Q: What does PBEsol give for an ordered alloy with Ir on 1 of 8 Ti sites in TiN (Fm-3m) (neutral Ti7IrN8 cell of symmetry Fm-3m)?
A: The mean lattice constant a (of the host's cell) is 4.223 Å.